crystal & space group & case & theory & remark & ΔE$_{f}$ [eV] \\
\hline
Ba$_{2}$Au$_{3}$Ge & Pmm2 & neutral germanium on the gold site (Ge$_\text{Au}$) (next to 1 Au and 2 Ge), 24-atom supercell, referenced to the pure elements & DFT-r2SCAN & - & 0.27 \\
ScZn$_{2}$Ge & P4/mmm & neutral vacancy on the germanium sublattice (V$_\text{Ge}$), 32-atom supercell, referenced to the pure elements & DFT (LDA) & doubtful: it includes the strain energy of another functional's geometry & 2.10 \\
ScBiSb2Te6 & Cm & neutral Sb vacancy (site 2 of 2), 30-atom cell, from the pure elements & rVV10 & - & 1.86 \\
Zr$_{3}$TiN$_{4}$ & I4/mmm & neutral vacancy on the zirconium sublattice (V$_\text{Zr}$) (site 1 of 2), 32-atom supercell, referenced to the pure elements & r2SCAN+SOC & doubtful: it includes the strain energy of another functional's geometry & 3.16 \\
ZrSnS3Se & Cm & neutral Zr vacancy, 36-atom cell, from the pure elements & r2SCAN+D3(BJ)-ATM & doubtful: it includes the strain energy of another functional's geometry & 7.30 \\
La$_{2}$Co$_{2}$Si & R$\bar{3}$m & neutral vacancy on the silicon sublattice (V$_\text{Si}$), 35-atom supercell, referenced to the pure elements & DFT (LDA) & doubtful: it includes the strain energy of another functional's geometry & 3.95 \\
Sr5MgZn2 & Fmmm & neutral Mg vacancy, 32-atom cell, from the pure elements & DFT-PBEsol & - & 0.48 \\
InAlAsSb & P3m1 & neutral vacancy on the aluminum sublattice (V$_\text{Al}$), 36-atom supercell, referenced to the pure elements & DFT (LDA) & doubtful: it includes the strain energy of another functional's geometry & 2.78 \\
Tl$_{2}$Au$_{4}$S$_{3}$ & Pmmn & neutral hydrogen interstitial (H$_\text{i}$), 36-atom supercell, referenced to the pure elements & MS0 & doubtful: it includes the strain energy of another functional's geometry & 1.36 \\
Rh$_{2}$NiAl$_{4}$ & R$\bar{3}$m & neutral vacancy on the nickel sublattice (V$_\text{Ni}$), 28-atom supercell, referenced to the pure elements & MACE-MPA-0 (machine-learned potential) & - & 1.47 \\
InGa$_{5}$Se$_{5}$S & Cm & neutral vacancy on the selenium sublattice (V$_\text{Se}$) (site 1 of 5), 36-atom supercell, referenced to the pure elements & HSE06+D3(BJ) & doubtful: it includes the strain energy of another functional's geometry & 3.52 \\
YZr$_{5}$N$_{6}$ & C2/m & neutral hydrogen interstitial (H$_\text{i}$), 36-atom supercell, referenced to the pure elements & r2SCAN+rVV10 & doubtful: it includes the strain energy of another functional's geometry & 1.22 \\
Pu2Ni2In & P4/mbm & neutral Ni-on-Pu antisite, 30-atom cell, from the pure elements & DFT (LDA) & not the ground state; doubtful: it includes the strain energy of another functional's geometry & 1.64 \\
Cd$_{6}$HgS$_{5}$Se$_{2}$ & R3m & neutral vacancy on the sulfur sublattice (V$_\text{S}$) (site 2 of 5), 42-atom supercell, referenced to the pure elements & DFT-HSE06 & - & 3.11 \\
YCu11Zn & P-1 & neutral Cu vacancy (next to 8 Cu and 2 Zn), 26-atom cell, from the pure elements & DFT-PBEsol & - & 1.09 \\
Ba$_{8}$Pt$_{2}$Pd$_{3}$ & C2/m & neutral palladium on the platinum site (Pd$_\text{Pt}$), 26-atom supercell, referenced to the pure elements & r2SCAN+SOC & doubtful: it includes the strain energy of another functional's geometry & 0.59 \\
Ca$_{2}$CoPt$_{3}$Si$_{4}$ & P$\bar{4}$m2 & neutral calcium interstitial (Ca$_\text{i}$), 30-atom supercell, referenced to the pure elements & MACE-MPA-0 (machine-learned potential) & - & 2.96 \\
BaMg$_{2}$AgGe & I4mm & neutral germanium on the silver site (Ge$_\text{Ag}$), 25-atom supercell, referenced to the pure elements & DFT-PBEsol & - & -0.75 \\
GaAlAsSb & P$\bar{4}$m2 & neutral antimony on the aluminum site (Sb$_\text{Al}$) (next to 4 As), 32-atom supercell, referenced to the pure elements & PET-OMat-S (machine-learned potential) & - & 2.00 \\
Ba$_{3}$ScHf$_{2}$O$_{9}$ & P$\bar{3}$m1 & neutral vacancy on the hafnium sublattice (V$_\text{Hf}$), 30-atom supercell, referenced to the pure elements & MACE-MPA-0 (machine-learned potential) & - & 16.33 \\
Cs2MnF2Cl4 & I4/mmm & neutral Mn vacancy, 36-atom cell, from the pure elements & r2SCAN+rVV10 & doubtful: it includes the strain energy of another functional's geometry & 11.91 \\
CaNbSi$_{2}$O$_{7}$ & C2 & neutral vacancy on the oxygen sublattice (V$_\text{O}$) (site 2 of 4), 33-atom supercell, referenced to the pure elements & DFT-PBEsol & - & 5.16 \\
SrCa$_{3}$Au$_{4}$ & P4/mmm & neutral calcium on the gold site (Ca$_\text{Au}$), 32-atom supercell, referenced to the pure elements & PET-MAD-S 1.6 (machine-learned potential) & - & 2.02 \\
LaAgIn$_{5}$ & P4/mmm & neutral indium interstitial (In$_\text{i}$), 28-atom supercell, referenced to the pure elements & vdW-DF-cx & doubtful: it includes the strain energy of another functional's geometry & 0.37 \\
CrAl$_{8}$ & I4/mmm & neutral chromium on the aluminum site (Cr$_\text{Al}$) (next to 11 Al and 1 Cr), supercell size: 27 atoms, chemical potential limit: Cr-rich & MACE-MPA-0 (machine-learned potential) & - & -0.25 \\
KLiSO4 & P63 & neutral Li vacancy, 42-atom cell, from the pure elements & DFT-r2SCAN & - & 5.77 \\
YSc$_{5}$N$_{6}$ & P4/mmm & neutral yttrium on the scandium site (Y$_\text{Sc}$) (site 3 of 3), 48-atom supercell, referenced to the pure elements & DFT-HSE06 & - & 0.91 \\
TaMoFe$_{4}$ & F$\bar{4}$3m & neutral iron on the tantalum site (Fe$_\text{Ta}$), 24-atom supercell, referenced to the pure elements & DFT-r2SCAN & doubtful & 1.17 \\
pyrite-type CdSe2 & Pa-3 & neutral Se-on-Cd antisite, 24-atom cell, Se-rich & DFT-r2SCAN & - & 2.27 \\
MgVI$_{4}$ & - & neutral iodine on the vanadium site (I$_\text{V}$) in a sheet, 36-atom supercell, referenced to the pure elements & SevenNet-l3i5 (machine-learned potential) & - & 1.41 \\
SrScPt$_{2}$Zn & I$\bar{4}$m2 & neutral oxygen interstitial (O$_\text{i}$), 25-atom supercell, referenced to the pure elements & MACE-MPA-0 (machine-learned potential) & - & -3.03 \\
BaCuCrTe$_{3}$ & P2$_{1}$/m & neutral vacancy on the barium sublattice (V$_\text{Ba}$), 24-atom supercell, referenced to the pure elements & PET-OMat-S (machine-learned potential) & - & 3.43 \\